DFT results

| Crystal | Case | Method | Remark | Result |
|---|---|---|---|---|
| α-cristobalite SiO$_{2}$(101) with a surface chlorine density of 4.9 nm⁻² | etch step (*O)3SiCl + Cl2(g) → (*O)2SiCl2 + *OCl (Cl2 breaking the Si-O back bond), 1.63 nm² cell | r2SCAN+rVV10 | - | Si-Cl distance at the transition state (a bond that the reaction forms) 2.68 Å; O-Cl distance at the transition state (a bond that the reaction forms) 1.85 Å; TS bond distance of the Cl–Cl bond cleaved in the reaction 2.31 Å; scissile Si–O bond length in the transition structure 2.95 Å |
| Si$_{0.5}$Ge$_{0.5}$(100)-(2×1):H (one H per dimer atom) | etch step (*Ge)2(*GeH)SiH + HCl(g) → (*Ge)(*GeH)SiHCl + *GeH (HCl breaking the Si-Ge back bond), at the Si that starts bonded to H at 1.49, Ge at 2.38, Ge at 2.39 and Ge at 2.45 Å, whose 2.38 Å bond breaks, 1.22 nm² cell | r2SCAN+rVV10 | one random arrangement of the alloy | Si-Cl distance at the transition state (a bond that the reaction forms) 2.89 Å; Ge-H distance at the transition state (a bond that the reaction forms) 1.75 Å; scissile Cl–H bond length in the transition structure 1.96 Å; scissile Si–Ge bond length in the transition structure 2.83 Å; lower bound on the wavenumber of the unstable (imaginary) mode at the TS 403 cm-1 |
| β-Si$_{3}$N$_{4}$(0001) (Cl: 6.0 nm⁻², NH: 6.0 nm⁻²) | etch step (*N)2(*NH)SiCl + HCl(g) → (*N)(*NH)SiCl2 + *NH (HCl breaking the Si-N back bond (to *N)), 1.50 nm² cell | r2SCAN+rVV10 | the saddle covers only a later part of the step; the saddle may be that of another motion | Si-Cl distance at the transition state (a bond that the reaction forms) 2.13 Å; N-H distance at the transition state (a bond that the reaction forms) 1.00 Å; scissile Cl–H bond length in the transition structure 3.88 Å; scissile Si–N bond length in the transition structure 3.23 Å; lower bound on the wavenumber of the unstable (imaginary) mode at the TS 277 cm-1 |